First-principles data

Calculations on a Sn-for-Al substitution (Sn_Al) in SrAl₂Se₄ (No. 66) (1 in 16) with PBEsol+D3 yield a total spin magnetic moment of the cell of 1 μ_B and a largest on-site spin moment of 0.147 μ_B.
With MS0, we obtain for a neutral missing Al atom (v_Al) in BeGaAlSe₄ (No. 82) (56-atom cell) a total spin magnetic moment of the cell of 2.999 μ_B and a largest on-site spin moment of 0.382 μ_B.
Calculations on a N-for-S substitution (N_S) (next to 2 Hf and 1 V) in Hf₂ZrVS₈ (No. 10) (1 in 16) with HISS yield a total spin magnetic moment of the cell of 1 μ_B and a largest on-site spin moment of 1.089 μ_B.
Calculations on Hg substituting for Sb in alpha-Cs3Sb2Cl9 (P-3m1) (1 in 4) with WC (remark: doubtful) yield a total spin magnetic moment of the cell of 0.323 μ_B and a largest on-site spin moment of 0.063 μ_B.